First-principles data

formula	symmetry	method	remark	energy of formation [eV per atom]
ordered InP0.6Sb0.4	R3m, no. 160	r2SCAN+D4	-	-0.2
YAgSi	P-62m, no. 189	DFT (PBE)	doubtful: it includes the strain energy of another functional's geometry	-0.6